formula  symmetry  functional  result
Ba₈CuGa₂  C2/m  DFT-r2SCAN  barium 5p occupation number per atom 6.0; band center ε_5p − EF of occupied Ba states -14.44 eV; copper 3d occupation number per atom 9.9; band center ε_3d − EF of occupied Cu states -2.52 eV; gallium 4s occupation number per atom 1.7; band center ε_4s − EF of occupied Ga states -5.37 eV
CaLa₃Al₈  R3m  DFT-r2SCAN  lanthanum 5d occupation number per atom 2.4; band center ε_5d − EF of occupied La states -2.07 eV; lanthanum 4f occupation number per atom 0.2; band center ε_4f − EF of occupied La states -1.36 eV; aluminum 3p occupation number per atom 2.2; band center ε_3p − EF of occupied Al states -2.80 eV
Gd3Ni5Al19  Cmcm  DFT-r2SCAN  aluminum 3p occupation number per atom 2.2; band center ε_3p − EF of occupied Al states -3.88 eV
Al₂CTe  I4̄2d  DFT-r2SCAN  aluminum 3p occupation number per atom 1.6; carbon 2p occupation number per atom 3.9; occupied C 2p band centre relative to the VBM -2.50 eV; tellurium 5s occupation number per atom 1.6; occupied Te 5s band centre relative to the VBM -11.09 eV; tellurium 5p occupation number per atom 4.4